Computed values

PBEsol on r2SCAN geometries run on Si(110), with one H on each top Si atom, recoil ejection of H from the surface, kick 25° from the outward normal at a random open azimuth to the H atom, which has 1 H-Si bond to the surface and is outermost, 1.25 nm² cell at 0 K (remark: the same calculation in r2SCAN missed its lab check on differences between elements' cohesive energies) finished: ΔE for removal of neutral H to infinity (all atoms frozen) = 3.49 eV
rev-vdW-DF2 run on surface reaction (CH3)2NNH2* → N(CH3)2* + NH2* on Mo(110) precovered with 1.7 PhEt/nm², 1.75 nm² cell, PhEt: ethylbenzene (remark: this method missed its lab check on clean surfaces' barriers; the search may have missed a lower arrangement of the layer; the clean surface's cell may differ in width) finished: TS energy shift, covered minus clean surface, gas-referenced = 0.54 eV